Within DFT-HSE06, an interstitial palladium atom in As2Se3 (space group C2/m) (remark: this charge state isn't settled) is found to have a d_min(Pd–Se), q = +4 of 2.53 angstrom and a d_min(Pd–As), q = +3 of 2.44 angstrom. An interstitial palladium atom in wurtzite CdSe (space group P63mc) was studied in r²SCAN+rVV10, where its d_min(Pd–Se), q = +2 equals 2.75 angstrom and its d_min(Pd–Se), q = +1 equals 2.52 angstrom.